Simulation summary

orthorhombic O6Sr3V [Cmc2_1] by HSE06 hybrid DFT -> calculated band gap 2.32 eV
monoclinic Ac3O10Tc2 [C2/m] by HSE06 hybrid DFT -> calculated band gap 1.00 eV